ZnRh5Nb4 (P4/mmm) / r2SCAN / E_f -0.47 eV/atom